DFT results

Formula & Symmetry & Functional & Remark & Formation energy [eV per atom] \\
\hline
MnPtTe2 & P-3m1 & DFT (r2SCAN) & doubtful: it includes the strain energy of another functional's geometry & -0.29 \\
CoNiSi$_{4}$ & R$\bar{3}$m & DFT (PBE) & - & -0.44 \\
LuAlGa$_{2}$O$_{6}$ & Cm & DFT (r2SCAN) & - & -2.72 \\
HgP$_{2}$ & P2$_{1}$/c & DFT (r2SCAN) & - & 0.02 \\
KBiHfTiO$_{6}$ & F$\bar{4}$3m & MACE-MPA-0+D3(BJ) (machine-learned potential) & - & -2.68 \\
Sn4PbGeTe6 & C2/m & rSCAN & doubtful: it includes the strain energy of another functional's geometry & -0.24 \\
NiMn$_{2}$S$_{4}$ & Fd$\bar{3}$m & DFT (PBE) & - & -0.61 \\
BaSnTi2O7 & Imma & SevenNet-0 (machine-learned potential) & - & -2.56 \\
Ge$_{2}$SbInS$_{5}$ & P3m1 & rev-vdW-DF2 & - & -0.44 \\
Ca$_{2}$RuNbO$_{6}$ & I4/m & MACE-MPA-0 (machine-learned potential) & - & -2.50 \\
Ga$_{2}$NP & P$\bar{4}$m2 & DFT (LDA) & - & -0.37 \\
Sn4S3Se5 & Cm & rev-vdW-DF2 & - & -0.39 \\
ordered Ta$_{0.5}$Nb$_{0.5}$Mo$_{3}$ & P4/mmm & PET-OMat-S (machine-learned potential) & - & 0.23 \\
Zr2CS MAX phase & P63/mmc & PET-OMAD-S (machine-learned potential) & - & -1.50 \\
tetragonal Ru$_{2}$Sn$_{3}$ & - & DFT (PBE) & doubtful: it includes the strain energy of another functional's geometry & -0.14 \\
Ni2GeNb & Pmmn & DFT (PBE) & - & -0.32 \\
Cd$_{6}$RuPtC$_{2}$ & P4/mmm & DFT (PBEsol) & - & 0.98 \\
intermetallic LaCeAl2Sn2 & P-6m2 & DFT (r2SCAN) & doubtful: it includes the strain energy of another functional's geometry & -0.61 \\
ordered GaP$_{0.5}$As$_{0.5}$ & F$\bar{4}$3m & DFT (LDA) & - & -0.34 \\
Sr$_{3}$HfSn$_{2}$O$_{9}$ & Cmmm & DFT (r2SCAN) & - & -2.90 \\
Bi2SbTe3 & P-3m1 & WC & doubtful: it includes the strain energy of another functional's geometry & -0.05 \\
Cd$_{2}$BiCl & R3m & PBE+D3(BJ) & - & -0.19 \\
InSc$_{2}$N$_{3}$ & Immm & DFT (PBEsol) & doubtful: it includes the strain energy of another functional's geometry & -1.31 \\
Sr$_{2}$AgO$_{6}$I & Fm$\bar{3}$m & DFT (PBEsol) & doubtful & -1.56 \\
Sn2CdSe3 & P-3m1 & DFT (r2SCAN) & doubtful: it includes the strain energy of another functional's geometry & -0.48 \\
ordered SnZr$_{0.5}$Ti$_{0.5}$O$_{3}$ & P4mm & DFT (PBE) & - & -2.36 \\
Li$_{2}$MnF$_{4}$ & P4$_{3}$22 & PBE+U & - & -3.08 \\
Sn7Si9 & P3m1 & DFT (r2SCAN) & - & 0.25 \\
HfSiC$_{2}$ & R3m & AM05 & - & 0.01 \\
Nb$_{2}$IrNiSi$_{2}$ & R$\bar{3}$m & TPSS & doubtful: it includes the strain energy of another functional's geometry & -0.11 \\
Pt$_{3}$Ni$_{3}$Sn$_{2}$ & P$\bar{4}$m2 & DFT (r2SCAN) & doubtful: it includes the strain energy of another functional's geometry & -0.30 \\
PbBiSbSe4 & R3m & rev-vdW-DF2 & - & -0.36 \\